Simulation summary

According to r²SCAN+rVV10, (cyclopentadienyl)tris(dimethylamido)hafnium adsorbed on a full inhibitor layer of 1-octanethiol (bound by OctSH + OH* → C8H17S* + H2O; 4.2 per nm²), less one molecule per cell, on a-HfO<sub>2</sub> with an OH site density of 6.7 sites/nm² (1.19 nm² cell) (remark: one patch of a glass that a learned potential made) has a nearest-neighbor distance from the molecule's Hf to inhibitor H of 3.30 Å, an elevation of the precursor's Hf above the highest non-hydrogen atom of the undisturbed layer of 0.4 Å and a Bader net charge of the adsorbate of 0.02 e.